Calculated properties

HSE06+D3(BJ) predicts that a sheet of VSe2H (R3m) (3 layers) has a theoretical energy band gap of 1.54 eV.
SevenNet-0+D3(BJ) (machine-learned potential) gives neutral S on the Ga site (S(Ga)) (site 3 of 3) in In₅Ga₃Se₅S₃ (P3m1) (48 atoms per supercell, pure elements as reference) an E_f of 1.81 eV.
DFT-PBEsol gives Ti2TaMn3 (P4/mmm) a softest optical mode frequency at q = 0 (negative if unstable) of 92.96 cm⁻¹.
DFT-HSE06 gives a neutral Ge vacancy defect (v(Ge)) (3-fold site) in La₃Pt₄Ge₄ (Immm) (33 atoms per supercell, pure elements as reference) (remark: doubtful: it includes the strain energy of another functional's geometry) an E_f of 2.41 eV.
v2-sregTM gives neutral interstitial O (Oᵢ) in CaNbSi₂O₇ (C2) (calculated in a cell of 33 atoms) an electronic DOS in a window of about ±0.4 eV centered on the Fermi energy of 0.394 states/eV per atom.
DFT-r2SCAN predicts that Mg₄SnTeSe₄ (Cm) has a formation enthalpy of -1.10 eV atom⁻¹.
DFT-r2SCAN predicts that Ca3FeN3 (Cmcm) has a formation enthalpy of -0.93 eV atom⁻¹.
BEEF-vdW gives Cl substituting for S (site 1 of 4) in Hf3Zr2S8Te2 (P-3m1) (1 in 32) an energy of substitution of -0.05 eV.